| Crystal | Space group | System | Theory | Result |
|---|---|---|---|---|
| La2IrRhP2O2 | P-4m2 | In_Rh, 1 out of 4 | r2SCAN+rVV10 | density of states within about 0.4 eV of the Fermi level 0.382 states/eV per atom |
| CaLaPt4In2 | P-6m2 | Fe substituting for Pt (next to 3 Ca, 3 In, 1 La and 4 Pt), 1 in 16 | hybrid DFT (HSE06) | density of states within about 0.4 eV of the Fermi level 0.387 states/eV per atom; spin polarisation near the Fermi level -6.27 %; largest spin moment on one atom 3.539 μB |